Task: estimate the HSE06-D3(BJ)//r²SCAN+rVV10 with a CCSD(T) cluster correction result for the etch step (*O)SiF3 + HCl(g) + H2O(g) → *OH + H2O(g) + SiClF3(g) (HCl breaking the last Si-O back bond, with H2O as the proton's relay; once the site has reacted with 2 HF) on hydroxylated (101) face of α-cristobalite (SiO<sub>2</sub>) bearing 4.9 Q³ silanols per nm² (1.63 nm² cell) (remark: not checked against measurements).
Answer: reaction energy (from the separated reactants to the separated products) 0.65 eV, reaction energy (from the separated reactants to the adsorbed products, before desorption) -0.20 eV and desorption energy of both gaseous products 0.84 eV

Q: What does RPBE on r²SCAN geometries give for Sc diffusion by exchange with a vacancy in hexagonal N1 V1 in P-6m2 (on V's site, paired with a vacancy of V) (remark: not checked against measurements; a structure wasn't relaxed in its final electronic state)?
A: The solute-vacancy binding energy (positive if they attract) is 0.67 eV.

Q: What does DFT (r2SCAN) give for t-phase HfO<sub>2</sub> (P42/nmc) with 6.25% Sc (cation-site basis) and 1.56% compensating O vacancies (O-site basis) (clamped to the polar phase's (001) plane at -2% biaxial strain, in its own lowest orientation, one quasi-random Hf30Sc2O63 cell) (remark: the same calculation in r2SCAN+rVV10 missed its lab check)?
A: The energy relative to the polar Pca21 film is 56.8 meV per formula unit.

Q: What does harmonic transition-state theory on rev-vdW-DF2 give for chd(ads) → cyclo[CH<sub>2</sub>CHCHCHCHCH](ads) + H(ads) on CH<sub>3</sub>-precovered Ru(0001) (5.9 CH<sub>3</sub> per nm²) (1.02 nm² cell, chd: 1,3-cyclohexadiene) (remark: this method missed its lab check on clean surfaces' barriers; may be too fast, as any rise to the separated fragments isn't counted)?
A: The log10 of the forward rate constant in s⁻¹ (200 °C) is 11.3, the log10 of the forward rate constant in s⁻¹ (300 °C) is 11.7 and the log10 of the forward rate constant in s⁻¹ (400 °C) is 11.9.